DFT results

scission of the Si–O bond in the borosilicate glass model cluster Si(OH)3-OB(OH)2 by aqueous OH⁻, 3 additional explicit water molecules, 1 M etchant, associative mechanism
functional: r2SCAN-D4/SMD//B3LYP-D4
remark: this method missed its lab check
Gibbs free energy of association of the separated reactants into the reactant complex at 25 °C: -33.6 kJ/mol
relative Gibbs energy of TS1 (Si-O bond forming and H transfer, 25 °C, separated reactants taken as zero): 23.4 kJ/mol
Gibbs energy of the addition intermediate at 25 °C measured from the isolated reactants: -2.8 kJ/mol
ΔG of TS2 vs. separated reactants (Si–O cleavage, 25 °C): 14.9 kJ/mol
Gibbs energy ΔG of the post-reactive complex relative to the reactants at infinite separation (25 °C): -33.4 kJ/mol